{"formula": "orthorhombic CdCu₂Ca₅", "sg": "Fmmm", "case": "Li substitutional on Cd, site fraction 1/4", "xc": "PET-MAD-S 1.6 (machine-learned potential)", "substitution energy [eV]": 1.0}
{"formula": "monoclinic Ge₂Si₉C", "sg": "Cm", "case": "neutral interstitial Ge, 36-atom host supercell, chemical potentials taken from the elemental phases", "xc": "DFT (LDA)", "remark": "doubtful: it includes the strain energy of another functional's geometry", "formation energy [eV]": 3.1}
{"formula": "tetragonal Si₄CGe₃", "sg": "I-42m", "case": "(100) surface, thickness t = 10.5 Å", "xc": "DFT-PBEsol", "electron affinity [eV]": 4.8}
{"formula": "TaRh5Ga4", "sg": "P4/mmm", "xc": "DFT-PBEsol", "remark": "without LO-TO splitting", "highest zone-center phonon [cm⁻¹]": 248}
{"formula": "orthorhombic Nb₃Ag₂Se₆Te", "sg": "Amm2", "case": "(010) surface, thickness t = 15.2 Å", "xc": "DFT-PBEsol", "computed band gap [eV]": 0.0}
{"formula": "Hf2ZrNi4Si4", "sg": "C2/m", "case": "neutral Si interstitial, 33-atom cell", "xc": "r2SCAN+rVV10", "density of states within about 0.4 eV of the Fermi level [states/eV per atom]": 0.379}
{"formula": "trigonal HfCu₂As₂", "sg": "P-3m1", "xc": "DFT-PBEsol", "volume [Å³ per atom]": 17}
{"formula": "TaNbW2C3", "sg": "R3m", "case": "Si substituting for C (site 3 of 3), 1 in 12", "xc": "DFT-PBEsol", "density of states within about 0.4 eV of the Fermi level [states/eV per atom]": 0.437}
{"formula": "tetragonal AlGa₃La", "sg": "I4mm", "case": "(100) surface, thickness t = 9.0 Å", "xc": "DFT-r2SCAN", "density of states within about 0.2 eV of the Fermi level [states/eV per atom]": 0.314}
{"formula": "monoclinic Ga₂Ru₃Mn", "sg": "P2/m", "xc": "SevenNet-l3i5 (machine-learned potential)", "volume [Å³ per atom]": 14}
{"formula": "monoclinic Ni₂Co₂Ir₄Al₅Sc₃", "sg": "Pm", "xc": "DFT-r2SCAN", "computed band gap [eV]": 0.0}
{"formula": "tetragonal ordered Ta₀.₈Nb₀.₂Mo", "sg": "P4/mmm", "case": "(110) surface, thickness t = 6.8 Å", "xc": "DFT-PBEsol", "work function [eV]": 4.7}